Calculated properties

Calculations on Hg3Cd4Te6I2 (P3m1) with r2SCAN yield a volume of 37 Å3/atom. With r2SCAN+U, we obtain for ZrPdCoO6 (P21/c, No. 14) a volume of 10 Å3/atom. With r2SCAN+U, we obtain for RuTi2LaNa2O9 (P-3c1, No. 165) a volume of 11 Å3/atom. With r2SCAN, we obtain for Zn2FeHf (R3m, No. 160) a volume of 15 Å3/atom.